Simulation summary

Compound	Symmetry	Case	Method	Remark	Result
Rh(CH$_{2}$CHCH$_{2}$)(CO)$_{2}$* → Rh(CH$_{2}$CHCH)(CO)$_{2}$* + H* on Rh(211) precovered with 1.9 CH$_{2}$CHCH$_{2}$/nm²	-	1.07 nm² cell	rev-vdW-DF2	-	d(C–H) at the transition state for the bond being cleaved 1.62 Å; imaginary frequency of the transition state (magnitude, rigid slab) 805 1/cm; total net Bader charge of the adsorbed species in the TS geometry -0.49 e; E$_{ZPE}$(TS) − E$_{ZPE}$(IS) -0.10 eV
Ge	-	copper at a substitutional site (Cu$_{\mathrm{Ge}}$), at the measured lattice, charge -1, spin 1, about C3v symmetry, nucleus: Ge with 4 Ge at 2.45 to 2.46 Å, 8.0 Å from the atom with the most spin, mean of 6 alike	HSE06	the ground state is unsure; probably depends on the cell's size; sensitive to the k-mesh	Voronoi spin population of the atom 0.016 electrons; N$_{s}$↑ − N$_{s}$↓ in the atom's PAW sphere 0.001 electrons; site-projected net spin of p character (PAW sphere) 0.010 electrons; atomic d spin population ρ$_{d}$ (PAW sphere) 0.001 electrons
Ge$_{4}$Se$_{3}$S	P$\bar{1}$	magnesium at an interstitial site (Mg$_{\mathrm{i}}$), an ordered alloy	HSE06	-	nearest-neighbour distance d$_{NN}$ of Mg (neighbour: S), charge +2 2.39 Å
amorphous In-Zn oxide (In:Zn = 2:1)	-	O atom (bonded to 3 In and 1 Zn; 3.25 Å from the defect) at interstitial H (charge -1; as a hydroxyl; nearest metals Zn at 2.3 Å, Zn at 2.4 Å, Zn at 2.7 Å, In at 2.7 Å and In at 3.0 Å)	r2SCAN	such values missed their lab check; a learned potential made the glass; it may ionize in a larger cell; metals trap two of the electrons, and in HSE06 such forms are almost never as stable as charge +1; the sign means little, as η is near 1	¹⁷O quadrupole coupling C_Q (eQV_zz/h) 1.92 MHz; η$_{Q}$ 0.97
initially clean Si(100)-p(2×2) (asymmetric dimers) with 5.1 Br/nm² added	-	recoil ejection of SiBr from the surface, kick along the outward normal to the group SiBr as a whole, which has 3 Si-Si bonds to the surface and whose Si lies 2.10 Å below the highest atom, 1.18 nm² cell at 0 K, one trajectory after a recoil of 17.2 eV	r²SCAN molecular dynamics	-	sum of the sphere-projected local magnetic moments on the SiBr at 77.57 fs 0.23 Bohr magnetons; sum of the sphere-projected local magnetic moments on the SiBr at 90.94 fs 0.27 Bohr magnetons; sum of the sphere-projected local magnetic moments on the SiBr at 102.69 fs 0.30 Bohr magnetons
clean Co(0001) surface	-	O atom (bonded to H and C) of intact adsorbed tBuCOOH, coverage 1.19 per nm²	r²SCAN on r²SCAN+rVV10 geometries	-	initial-state Bader charge of O (no core hole) -1.22 e; Bader charge on O in the core-hole state, including the charge of the hole -0.79 e; number of electrons gained by the adsorbate on core-hole formation from Bader analysis, which overestimates the charge transfer 0.80
monoclinic ZrO$_{2}$	-	defect pair of hydrogen at an interstitial site and substitutional niobium on the zirconium site (H$_{\mathrm{i}}$–Nb$_{\mathrm{Zr}}$), charge -1, spin 1/2, about C1 symmetry	r²SCAN on HSE06 geometries	-	summed spin population Σρ(H) -0.01 electrons; summed spin population Σρ(Nb) 0.75 electrons; summed spin population Σρ(O) 0.18 electrons; summed spin population Σρ(Zr) 0.07 electrons
the aqueous cleavage of the In-O bond of In(OH)2(H2O)-OSi(OH)3 (a cluster model of a silicate of In) by HF2⁻	-	3 further explicit waters, etchant at 1 mol/L, an alternative to the lowest path found, a path on which the metal first binds the new group	PBE0-D3(BJ)/SMD//B3LYP-D4	this method missed its lab check; the metal has fewer neighbors than in many solids, so may react far more easily than its film; the metal may hold too few waters; ωB97M-V's barriers on metals are below measured ones; forms with a further bridge, which can be much lower, were left out	Gibbs free energy of activation ΔG‡ at 25 °C for the greatest climb from the reactants or any previously reached minimum 36.3 kJ mol⁻¹
surface reaction Al(CH$_{3}$)$_{3}$Cl_ads → Al(CH$_{3}$)$_{2}$Cl_ads + CH$_{3}$_ads on NiAl(100), Al termination	-	-	optB88-vdW//rev-vdW-DF2	the same calculation in rev-vdW-DF2 missed its lab check; a bond is so stretched that an adsorbate may be little more than its pieces	reaction barrier measured from the adsorbed reactant 0.11 eV
amorphous oxide of In and Zn in the atomic ratio 1:1	-	Zn atom (bonded to 4 O; 2.48 Å from the defect) at interstitial H (charge -1; as a hydroxyl; nearest metals Zn at 2.5 Å, Zn at 2.6 Å, Zn at 2.7 Å, In at 2.9 Å and Zn at 3.2 Å)	r2SCAN	such values missed their lab check; a learned potential made the glass; it may ionize in a larger cell; metals trap two of the electrons, and in HSE06 such forms are almost never as stable as charge +1	⁶⁷Zn quadrupolar coupling constant C_Q -25.8 MHz; η$_{Q}$ 0.56
MgO	-	defect pair of substitutional gallium on the magnesium site and substitutional gallium on the magnesium site (Ga$_{\mathrm{Mg}}$–Ga$_{\mathrm{Mg}}$), charge -1, spin 1/2, about C2h symmetry, nucleus: Ga with 5 O at 2.13 to 2.44 Å, part of the defect and with the most spin, mean of 2 alike	r²SCAN on HSE06 geometries	this charge is never the stable one	C$_{Q}$(⁶⁹Ga) 7.65 MHz; Voronoi spin population of the atom 0.258 electrons
fluorinated bixbyite Y2O3(111), with 9.3 F per nm²	-	etch step *YF3 + *O + HF(g) + HF(g) → *YF3-F + *O-H + HF(g) (HF splitting its H-F bond over YF3 and O, with a second HF as the proton's relay), 1.94 nm² cell	RPBE//r²SCAN+rVV10	not checked against measurements; the surface has many forms, and lower ones may exist	energy barrier from the adsorbed reactants to the transition state 1.23 eV; barrier height relative to the separated reactants 0.41 eV; transition-state energy relative to the adsorbed products 0.34 eV
amorphous oxide of Ga and Zn in the atomic ratio 1:5	-	Zn atom (bonded to 4 O; to 5 O without the defect; 2.21 Å from the defect) at an O vacancy holding two H (charge 0; as two H on metals; the missing O was bonded to 1 Ga and 3 Zn; nearest metals Ga at 1.6 Å, Zn at 2.1 Å, Zn at 2.2 Å, Zn at 3.0 Å and Zn at 3.5 Å)	r2SCAN	such values missed their lab check; a learned potential made the glass; includes a lasting rearrangement of the glass	⁶⁷Zn quadrupolar coupling constant C_Q -36.8 MHz; η$_{Q}$ 0.36
reaction Ni(CH2CHCH2)(Cp)* → Ni(Cp)* + CH2CHCH2* on Ni-terminated δ-Ni2Si(100) (axes b < a < c) precovered with 5.7 CH3 per nm²	-	1.05 nm² cell	rev-vdW-DF2	the layer rearranges into a higher form than its reference, and a lower one may exist	d(Ni–C) at the transition state for the bond being cleaved 2.16 Å; imaginary frequency of the transition state (magnitude, rigid slab) 97 1/cm; total net Bader charge of the adsorbed species in the TS geometry -0.27 e; E$_{ZPE}$(TS) − E$_{ZPE}$(IS) -0.05 eV
hydroxylated α-cristobalite SiO$_{2}$(101) (single silanols, 4.9 OH/nm²)	-	reaction O-B(OEt)2* + H2O → O-B(OH)(OEt)* + EtOH (co-reactant's ligand exchange; following O-H* + B(OEt)3 → O-B(OEt)2* + EtOH; the grafted B is bonded to one O of the surface), 1.63 nm² cell	transition-state theory on RPBE//r²SCAN+rVV10	r2SCAN+rVV10 missed its lab check on barriers	log10(r/s⁻¹) per free site from the gas at 1 Torr and 100 °C -5.9; log10(r/s⁻¹) per free site from the gas at 1 Torr and 200 °C -4.5; log10(r/s⁻¹) per free site from the gas at 1 Torr and 300 °C -3.6; log10(r/s⁻¹) per free site from the gas at 1 Torr and 400 °C -3.0; decadic logarithm of the unimolecular rate constant (s⁻¹) for reaction of the adsorbed complex at 100 °C 0.9; decadic logarithm of the unimolecular rate constant (s⁻¹) for reaction of the adsorbed complex at 200 °C 3.2
amorphous indium gallium zinc oxide with an atomic ratio of In:Ga:Zn = 5:1:3	-	In atom (neighbours O at 2.07, 2.10, 2.12, 2.15 and 2.29 Å; nearest metal In at 3.21 Å; 3.31 Å from the defect) at an O vacancy with one H 2.4 Å away (charge 0; as H on metal; the missing O was bonded to 2 In, 1 Ga and 1 Zn; the metals nearest to the vacant site are In at 2.0 Å, In at 2.0 Å, In at 2.6 Å, In at 3.3 Å and Ga at 3.5 Å)	LAK on r²SCAN geometries	not checked against measurements; a learned potential made the glass; the structure isn't a minimum in HSE06; it may ionize in a larger cell; the isotropic part lacks core polarization; this form is never the stable one in HSE06	isotropic part of the ¹¹⁵In hyperfine tensor 132 MHz; ¹¹⁵In hyperfine interaction along the principal axis of weakest coupling 130 MHz; ¹¹⁵In A-tensor principal value (middle by absolute value) 131 MHz; A$_{max}$(¹¹⁵In) (hyperfine principal value of largest magnitude) 134 MHz